DFT results

BeMn4Se3Te2 (space group Imm2)
functional: SevenNet-l3i5 (machine-learned potential)
remark: not the ground state
Voigt–Reuss–Hill shear modulus: 9.60 GPa
Young's modulus E in the Hill approximation: 27.11 GPa
polycrystalline Poisson's ratio ν (Hill average): 0.413
longitudinal wave speed cL in a polycrystal: 3.790 km/s
transverse sound velocity vt of the polycrystalline aggregate: 1.460 km/s
Debye characteristic temperature from elastic data: 165.2 K

Ni2PdCuIn8 (space group P422)
functional: PBEsol
remark: doubtful
Voigt–Reuss–Hill shear modulus: 24.74 GPa
Young's modulus E in the Hill approximation: 67.98 GPa
single-crystal elastic constant C44: 23.98 GPa
polycrystalline Poisson's ratio ν (Hill average): 0.374